Simulation summary

Compound  Symmetry  Case  Theory  Ionisation energy [eV]
ordered Sc0.2In0.8N  Cm  (010)-oriented surface, 5.3 Å slab  r2SCAN+D3(BJ)-ATM  4.80